First-principles data

At the MS-B86bl level, Pb3Sn3S4TeSe in Cm, #8 (remark: doubtful: it includes the strain energy of another functional's geometry) shows an enthalpy of mixing ΔH_mix from the P3m1 end members Pb3Sn3S4Se2 and Pb3Sn3S4Te2 of 3.707 meV/atom.